1. interstitial Cl beneath the Ni-terminated (100) surface of δ-Ni2Si, axes b < a < c, 1.9 Cl atoms/nm², most stable site 2.15 to 4.3 Å deep: r2SCAN+rVV10 on rescaled rev-vdW-DF2 geometries (remark: the same calculation in rev-vdW-DF2 missed its lab check on pure metals; a whole plane shifted sideways, so it may depend on the slab's size; metastable, as a structure with a displaced host atom lies over 1 eV lower) energy difference ΔE with respect to Cl at the surface adsorption site 8.22 eV